Ni₅Ir in Cmmm (biaxially strained by -0.75% in the (010) plane) was studied in PBEsol, where its total magnetic moment per atom equals 0.53 μB per atom.
Within r2SCAN, ordered Sc₄ZrZn₀.₅Hg₀.₅ in I4/mmm (remark: without LO-TO splitting) is found to have a top zone-centre optical mode of 222 1/cm.
Within SevenNet-l3i5 (machine-learned potential), ordered In₀.₆Ga₀.₄As in R3m (biaxially strained by +3% in the (0001) plane) is found to have a mean atomic volume of 28.4 Å^3/atom.
Within HSE06, ordered Al₀.₃₇₅Ga₀.₆₂₅P₀.₃₇₅As₀.₅Sb₀.₁₂₅ in Pm is found to have a mean atomic volume of 22.7 Å^3/atom.
Within PBEsol, HfWSn in I4/mmm is found to have a density of states N(E) averaged over approximately EF ± 0.2 eV of 0.528 states/eV per atom, a second-order elastic constant C11 of 138.4 GPa, a second-order elastic constant C12 of 149.8 GPa, a second-order elastic constant C13 of 106.2 GPa, a second-order elastic constant C33 of 300.2 GPa and a second-order elastic constant C44 of 23.62 GPa.
Within HSE06, Zr₄CN₂O in P2/m is found to have a calculated E_gap of 0.00 eV.
ordered RbLiTe₀.₅Se₀.₅ in Imma (+2% axial strain in the [001] direction) was studied in HSE06, where its calculated minimum direct energy gap equals 3.021 eV, its ΔE vs. the undeformed cell equals 0.759 meV atom⁻¹ and its uniaxial tensile stress (negative in compression) equals 0.397 GPa.
Within PBEsol, Sr₂Ba₂AsSbBr₂ in P2/m is found to have a CBM effective mass of 0.39 m_0.
Mg₂SrH₆ in P3̄1m was studied in optPBE-vdW, where its mean atomic volume equals 13.2 Å^3/atom.
PdHf in P4/nmm was studied in HSE06, where its density of states N(E) averaged over approximately EF ± 0.2 eV equals 0.517 states/eV per atom.
AgCaSr₂ in P4mm was studied in PBEsol+D3(BJ), where its density of states N(E) averaged over approximately EF ± 0.2 eV equals 0.992 states/eV per atom.
Within MACE-MPA-0 (machine-learned potential), AlCa₂LiO₄ in I4̄2m (remark: doubtful: it relaxed to a cell whose proportions differ from the given one's by over 8%) is found to have a lowest ω_opt(Γ) (< 0 if imaginary) of -31.76 1/cm.
TaLiNaCsS₄ in I4̄ (under an applied pressure of 2 GPa) was studied in HSE06, where its mean atomic volume equals 26.1 Å^3/atom.
Within LAK, LuPdSi in P63/mmc is found to have a mean atomic volume of 18.7 Å^3/atom.
ordered In₀.₄Al₀.₆P₀.₈As₀.₂ in Imm2 was studied in MVS, where its orientationally averaged effective hole mass (harmonic average) equals 0.437 m_0.
NaN₃ in I4/mcm was studied in vdW-DF-cx, where its calculated minimum direct energy gap equals 3.510 eV.